Calculated properties

GGA-PBE predicts that indium antimonide-I ((111)-plane biaxial strain: -1%) has a lattice constant a of 6.605 Å, a mass per unit volume of 5.455 g cm⁻³, a mean nearest-neighbor separation of 2.857 Å, a shortest center-to-vertex distance in the Sb coordination polyhedron of 2.857 Å, a d_max from Sb to its first coordination shell of 2.870 Å and a perpendicular strain ε_⊥ along the (111) normal of 0.578 %. Experimentally, unstrained InSb (cubic, F-43m) has a = 6.479 Å and a density of 5.78 g/cm³.
vdW-DF-cx predicts that rock-salt TaC [Fm-3m] has a bulk modulus K of 341 GPa. In experiments on it, the bulk modulus is 330 GPa (298 K, isothermal).
PET-OMat-S (machine-learned potential) gives Ru₄PdNi₃Si₄ [Pm] (uniaxial strain ∥ [010]: -1%) an elastic strain energy of 0.863 meV per atom and a uniaxial stress (+ tensile, − compressive) of -2.158 GPa.
CHGNet 0.3.0 (machine-learned potential) gives TbRhSi₃ [I4mm] ((001)-plane biaxial strain: +1.5%) an elastic strain energy of 2.014 meV per atom and an average in-plane normal stress (+ tensile, − compressive) of 1.170 GPa.
MACE-MPA-0 (machine-learned potential) gives CoCu₂ [P-3m1] (remark: without LO-TO splitting) a top zone-centre optical mode of 214 cm^-1.
MACE-MPA-0 (machine-learned potential) gives GeSi₇ [Pm] a heat of formation of 0.01 eV atom⁻¹.
PBE+U predicts that K₂Hf₄Cr₂O₁₃ [C2/m] has a heat of formation of -3.13 eV atom⁻¹.
RPBE predicts that 4H-SiC [P63mc] has a lowest zone-centre optic mode frequency (negative when imaginary) of 194.2 cm^-1.
GGA-PBE predicts that stumpflite (PtSb) ((0001)-plane biaxial strain: -2%) (remark: doubtful) has an elastic strain energy of 8.716 meV per atom.
r²SCAN gives SiO2 [P6222] (-1% uniaxial strain along [0001]) a mean ε_trans of 0.416 %.
PET-OMat-S (machine-learned potential) predicts that TaNbCo₄ [F-43m] has a mean atomic volume of 12.6 Å^3/atom.
GFN1-xTB (tight binding) predicts that SbGa₃N₄ [Pm] has a bulk modulus K of 107 GPa.